Computed values

We ran PBEsol on Cu2GaAlO4 in P-3m1 (+2.4% biaxial strain in the (10-10) plane) and found that its strain energy Es is 15.49 meV atom⁻¹ and its mean biaxial stress (tension positive) is 9.532 GPa.